DFT results

Crystal, System, Functional, Remark, Average length of the bonds undergoing the stretching vibration [Å]
"clean, 2×1-reconstructed (001) face of silicon", "band of the Si-Si stretch of SiH2 bonded to Si (one mode per cell) at the reacting site after the step Si2H6(g) → Si2H5* + H* (at the two atoms of one dimer (bare Si and bare Ge)), lateral cell size 2.4 nm²", rev-vdW-DF2, the product may have lower forms, 2.358
α-cristobalite SiO2(101) surface with 4.9 single silanol groups per nm², "band of the Si-O stretch of OH bonded to Hf and Si (mixed with the motion of the slab's own bonds; one mode per cell) at the reacting site before the step O-HfCl3* + H2S → O-HfCl2(SH)* + HCl (earlier: HfCl4 binds at O-H and loses Cl as HCl), lateral cell size 1.6 nm²", PBEsol, -, 1.685